First-principles data

CaMnO₆SrTi in Pma2 | derived from Berry phases for the Born charges (r²SCAN+U) | largest principal Born charge of Ti 7.51 e